lithiophorite (LiMn3Al2O6(OH)6) / r2SCAN+U+rVV10 / density-of-states mass m_d* for holes: 19 mₑ / valence band effective density of states N_v at 300 K: 2.1e+21 cm^-3 / energy separation to the next valence band of the same spin: 1.18 eV
CdSb2F12 (P-1) / r2SCAN+rVV10 / density-of-states mass m_d* for holes: 26 mₑ / valence band effective density of states N_v at 300 K: 3.2e+21 cm^-3 / E(VB) − E(VB−1): 0.00 eV
RhPoCl (C2/m, No. 12) / r2SCAN+rVV10 / density-of-states mass m_d* for holes: 2.4 mₑ / valence band effective density of states N_v at 300 K: 9.1e+19 cm^-3 / E(VB) − E(VB−1): 0.39 eV
C4H10CdCl4F6N2 (C2/c, No. 15) / r2SCAN+rVV10 / density-of-states mass m_d* for holes: 11 mₑ / valence band effective density of states N_v at 300 K: 9.7e+20 cm^-3 / E(VB) − E(VB−1): 0.00 eV
Ga2S3 (Cmc21) / r2SCAN+rVV10 / density-of-states mass m_d* for holes: 3.6 mₑ / valence band effective density of states N_v at 300 K: 1.7e+20 cm^-3 / E(VB) − E(VB−1): 0.03 eV
MgHgCl4 (C2/m) / r2SCAN+rVV10 / density-of-states mass m_d* for holes: 6.5 mₑ / valence band effective density of states N_v at 300 K: 4.1e+20 cm^-3 / E(VB) − E(VB−1): 0.00 eV
C12H12ErNaO12 (C222_1, No. 20) / r2SCAN+rVV10 / density-of-states mass m_d* for holes: 5.6 mₑ / valence band effective density of states N_v at 300 K: 3.3e+20 cm^-3 / E(VB) − E(VB−1): 0.28 eV
CaHg2Cl6 (P-1) / r2SCAN+rVV10 / density-of-states mass m_d* for holes: 2.3 mₑ / valence band effective density of states N_v at 300 K: 8.8e+19 cm^-3 / E(VB) − E(VB−1): 0.00 eV
KCaAsO4·8H2O (Amm2, No. 38) / r2SCAN+rVV10 / density-of-states mass m_d* for holes: 8.5 mₑ / valence band effective density of states N_v at 300 K: 6.2e+20 cm^-3 / E(VB) − E(VB−1): 0.02 eV
InSbS4 (P2/m, No. 10) / r2SCAN+rVV10 / density-of-states mass m_d* for holes: 1.5 mₑ / valence band effective density of states N_v at 300 K: 4.4e+19 cm^-3 / E(VB) − E(VB−1): 0.22 eV
C12H12CaN2O8 (P2_1/c, No. 14) / r2SCAN+rVV10 / density-of-states mass m_d* for holes: 14 mₑ / valence band effective density of states N_v at 300 K: 1.3e+21 cm^-3 / E(VB) − E(VB−1): 0.00 eV
ThS3 (P2_1/m, No. 11) / r2SCAN+rVV10 / density-of-states mass m_d* for holes: 4.2 mₑ / valence band effective density of states N_v at 300 K: 2.2e+20 cm^-3 / E(VB) − E(VB−1): 0.05 eV
CrSb2S4Br (C2/m, No. 12) / r2SCAN+rVV10 / density-of-states mass m_d* for holes: 0.91 mₑ / valence band effective density of states N_v at 300 K: 2.2e+19 cm^-3 / energy separation to the next valence band of the same spin: 0.20 eV
NbSe2I2 (C2/m, No. 12) / r2SCAN+rVV10 / density-of-states mass m_d* for holes: 3.7 mₑ / valence band effective density of states N_v at 300 K: 1.8e+20 cm^-3 / E(VB) − E(VB−1): 0.53 eV
PaICl (C2/m, No. 12) / r2SCAN+rVV10 / density-of-states mass m_d* for holes: 5.9 mₑ / valence band effective density of states N_v at 300 K: 3.6e+20 cm^-3 / energy separation to the next valence band of the same spin: 0.00 eV
LuInI6 (C2, No. 5) / r2SCAN+rVV10 / density-of-states mass m_d* for holes: 1.7 mₑ / valence band effective density of states N_v at 300 K: 5.6e+19 cm^-3 / E(VB) − E(VB−1): 0.02 eV